PBEsol on HSE06 bands + spin-orbit coupling gives HfZrN2O (space group I4mm) a μh in the basal plane at room temperature of 110.3 cm²/(V s), a μh (∥ c, 300 K) of 0.549 cm²/(V s), a 300 K mobility of holes in the loading direction of 110.3 cm²/(V s) and a μp (⊥ stress, avg., 300 K) of 55.40 cm²/(V s).